DFT results

crystal, symmetry, system, functional, remark, formation energy per atom [eV atom⁻¹], measured
IrPtGeSi, "Pmn2_1, orthorhombic", -, vdW-DF2, doubtful: it includes the strain energy of another functional's geometry, -0.19, -
YScAl2N4, P1, -, MACE-MPA-0 (machine-learned potential), -, -1.37, -
RuIrPtNiAl4, Pmmm, -, PBE, -, -0.83, -
SnSb2Te4, "R-3m, rhombohedral", -, optB88-vdW, -, -0.18, "formation enthalpy -143.6 kJ/mol (298 K, EMF measurements)"
cubic K2SiF6, Fm-3m, -, PBEsol, -, -3.16, formation enthalpy -2956 kJ/mol (298 K)
chalcopyrite AgGaSe2, I-42d, -, SevenNet-l3i5+D3(BJ) (machine-learned potential), -, -0.40, "formation enthalpy -239.4 kJ/mol (298 K, EMF)"
LiPSe2, Cc, -, PW91, -, -0.54, -
MgCd3S4, P21/m, -, PBEsol+D3, doubtful: it includes the strain energy of another functional's geometry, -0.93, -
ordered ZnS0.8Te0.2, "I-4m2, tetragonal", -, PET-OMat-S+D3(BJ) (machine-learned potential), -, -0.74, -
Al6SbP2As3, "P31m, trigonal", -, PET-MAD-S 1.6 (machine-learned potential), -, -0.57, -
ordered Al0.4In0.4Ga0.2P, "Pm, monoclinic", -, PBE, -, -0.42, -
tetragonal LaC2, I4/mmm, -, MACE-MPA-0 (machine-learned potential), -, -0.26, formation enthalpy -17 kcal/mol (298 K)
Ti3Nb2Ru5, "P2/m, monoclinic", -, BLYP, -, -0.57, -
ordered ZnSn0.5Ge0.5O3, "R3, rhombohedral", -, SevenNet-l3i5 (machine-learned potential), -, -1.52, -
BiSbSe3, "R3m, rhombohedral", "two-dimensional structure, 1 layer", PBE, doubtful: it includes the strain energy of another functional's geometry, -0.31, -
ordered Mg0.5Zn0.5O, "Cmmm, orthorhombic", -, MACE-MPA-0 (machine-learned potential), -, -2.15, -